Relaxed structures from a DFT study of the reaction N2H4* → NH2NH* + H* on Ir(111) precovered with 2.9 CH2CHCH2 per nm²

They can include metastable forms and reference structures, such as a clean host or a free molecule. Learned potentials proposed many of the starting structures, and made any amorphous part.

A slab (C9H15Ir96), relaxed in rev-vdW-DF2 with the first 64 atoms held:
120
Lattice="10.9144 0 0 -5.4572 9.4522 0 0 0 27.5" pbc="T T F"
Ir 1.364 0.788 6
Ir 4.093 0.788 6
Ir 6.822 0.788 6
Ir 9.55 0.788 6
Ir 0 3.151 6
Ir 2.729 3.151 6
Ir 5.457 3.151 6
Ir 8.186 3.151 6
Ir -1.364 5.514 6
Ir 1.364 5.514 6
Ir 4.093 5.514 6
Ir 6.822 5.514 6
Ir -2.729 7.877 6
Ir 0 7.877 6
Ir 2.729 7.877 6
Ir 5.457 7.877 6
Ir 0 0 8.228
Ir 2.729 0 8.228
Ir 5.457 0 8.228
Ir 8.186 0 8.228
Ir -1.364 2.363 8.228
Ir 1.364 2.363 8.228
Ir 4.093 2.363 8.228
Ir 6.822 2.363 8.228
Ir -2.729 4.726 8.228
Ir 0 4.726 8.228
Ir 2.729 4.726 8.228
Ir 5.457 4.726 8.228
Ir -4.093 7.089 8.228
Ir -1.364 7.089 8.228
Ir 1.364 7.089 8.228
Ir 4.093 7.089 8.228
Ir 0 1.575 10.456
Ir 2.729 1.575 10.456
Ir 5.457 1.575 10.456
Ir 8.186 1.575 10.456
Ir -1.364 3.938 10.456
Ir 1.364 3.938 10.456
Ir 4.093 3.938 10.456
Ir 6.822 3.938 10.456
Ir -2.729 6.301 10.456
Ir 0 6.301 10.456
Ir 2.729 6.301 10.456
Ir 5.457 6.301 10.456
Ir -4.093 8.665 10.456
Ir -1.364 8.665 10.456
Ir 1.364 8.665 10.456
Ir 4.093 8.665 10.456
Ir 1.364 0.788 12.684
Ir 4.093 0.788 12.684
Ir 6.822 0.788 12.684
Ir 9.55 0.788 12.684
Ir 0 3.151 12.684
Ir 2.729 3.151 12.684
Ir 5.457 3.151 12.684
Ir 8.186 3.151 12.684
Ir -1.364 5.514 12.684
Ir 1.364 5.514 12.684
Ir 4.093 5.514 12.684
Ir 6.822 5.514 12.684
Ir -2.729 7.877 12.684
Ir 0 7.877 12.684
Ir 2.729 7.877 12.684
Ir 5.457 7.877 12.684
Ir 2.74 0.006 14.925
Ir 5.452 0.014 14.895
Ir 8.2 0.007 14.93
Ir 1.385 2.34 14.933
Ir 4.096 2.369 14.924
Ir 6.838 2.357 14.947
Ir 9.55 2.355 14.896
Ir 0.003 4.721 14.896
Ir 2.75 4.719 14.893
Ir 5.46 4.716 14.923
Ir 8.177 4.718 14.891
Ir -1.366 7.103 14.899
Ir 1.374 7.1 14.882
Ir 4.109 7.098 14.933
Ir 6.818 7.076 14.888
Ir -5.454 9.446 14.893
Ir -2.703 6.311 17.041
Ir 2.682 6.314 17.045
Ir 0.023 1.585 17.053
Ir 5.475 1.589 17.054
Ir -1.34 3.958 17.058
Ir 1.348 3.956 17.063
Ir 4.051 3.972 17.141
Ir 0.009 6.295 17.069
Ir -4.106 8.628 17.051
Ir 1.339 8.643 17.056
Ir 8.171 1.582 17.188
Ir 6.871 3.959 17.158
Ir 5.483 6.283 17.184
Ir -1.357 8.637 17.171
Ir 4.103 8.626 17.185
Ir 2.72 1.569 17.282
C 6.678 4.523 19.205
C 4.209 4.587 19.185
C 5.466 5.392 19.171
C 9.429 0.707 19.273
C 3.712 0.964 19.278
C 8.216 1.472 19.331
C 4.067 8.726 19.327
C -1.491 8.968 19.268
H -0.547 1.28 19.359
C 2.42 1.551 19.417
H 4.585 1.61 19.449
H 3.323 5.159 19.5
H 7.584 5.037 19.557
H 1.604 0.884 19.715
H 7.334 0.943 19.711
H 8.328 2.487 19.722
H 3.185 8.201 19.714
H 5.015 8.336 19.711
H -2.321 8.37 19.671
H -0.535 8.686 19.727
H 2.335 2.57 19.803
H 6.524 3.588 19.77
H 4.29 3.667 19.79
H 5.487 6.277 19.83
